| crystal | space group | case | theory | result |
|---|---|---|---|---|
| MgZnTe2 | P-4m2 | - | HSEsol | mean atomic volume 30.5 A^3/atom |
| LaPdAsO(102) surface | P4/nmm, #129 | slab: large | RPBE | E<sub>ads</sub> of CO (RPBE) -0.36 eV |
| Pd3Cu2Au4Sn | Pmmm | - | r²SCAN+rVV10 | modulus of elasticity in shear 45 GPa; modulus of elasticity in tension 124 GPa |
| KSnCl3 | Pna21 | - | r²SCAN+rVV10 | formation energy per atom -1.65 eV/atom |
| Si9O4N6 | P21 | - | r²SCANh | formation energy per atom -1.64 eV/atom |
| La3ThW6O24 | P1 | no spin | HSE06 | calculated energy band gap 2.07 eV |
| Sr<sub>3</sub>IrO<sub>6</sub> | R-3c, #167 | - | HSE06 | calculated minimum direct band gap 2.30 eV |
| CdBe<sub>4</sub>Te<sub>5</sub> | Pmn2<sub>1</sub>, #31 | point defect H<sub>i</sub> | the study of a defect in HSE06 (with r²SCAN's lattice and size correction) | E<sub>C</sub> − E<sub>D</sub> (HSE06) 1.43 eV; defect acceptor charge transition level (CTL) relative to E<sub>V</sub> from the HSE06 hybrid functional 0.39 eV; HSE06 energy separation between the deepest defect level and the nearest band edge 0.39 eV; HSE06 ΔE<sub>form</sub>(H_i, q = +1) at the top of the valence band with the chemical potential taken from H<sub>2</sub> gas 1.58 eV |
| PdCO<sub>3</sub> | P-3m1, #164 | - | r²SCAN+rVV10 | mean atomic volume 14.7 A^3/atom |
| Ti3Au2N2 | R-3m | - | r2SCAN | mean atomic volume 12.9 A^3/atom |
| Ga<sub>16</sub>BiAs<sub>15</sub> | P-4m2, #115 | - | r²SCANh | volumetric mass density 5.50 g/cm3; energy relative to the most stable decomposition products 17 meV atom⁻¹ |
| AgIn<sub>5</sub>Hf<sub>2</sub>(BO<sub>3</sub>)<sub>8</sub> | P-1, #2 | - | DD-r²SCANH with spin-orbit coupling | calculated energy band gap 4.48 eV |